DFT results

r²SCAN+rVV10 gives Fm-3m Cu(110) on Fm-3m Pt(100), fit 4 an ideal work of separation of 3.89 J/m^2, a shortest film–substrate distance of 2.38 Å and a contact potential difference Φ(Cu) − Φ(Pt) of -1.27 eV.

r²SCAN+rVV10 predicts that Al(001) on top of Li-ended LiAlO2(101) (remark: this method failed a lab check: a work of adhesion's change between two substrates) has an ideal work of separation of 0.780 J/m^2, a metal–substrate work of adhesion Wa (not exceeding 2σ_metal) of 0.778 J/m^2 and a wetting angle of 110 °.